Computed values

Compound	System	Method	Remark	Result
an O vacancy near the interface of amorphous Al2O3 on amorphous InGaZn4O7	6.4 Å into the amorphous InGaZn4O7 from interface 1	HISS	one site in one model; the glass itself may hold the carrier; a lower structure may be missing; the same calculation in HSE06 missed its lab check	transition level above valence band of amorphous InGaZn4O7 (+2/0) 2.61 eV
V_O + NH complex near the a-HfO<sub>2</sub>/a-InGaZn<sub>4</sub>O<sub>7</sub> interface	0.2 angstroms inside the HfO<sub>2</sub> (amorphous) from interface 1	DFT-HSE06	one site in one model; a metastable level; the glass itself may hold the carrier; the passivant doesn't stay bonded at the defect; this method missed its lab check	transition level above valence band of amorphous InGaZn4O7 (+1/0) 0.65 eV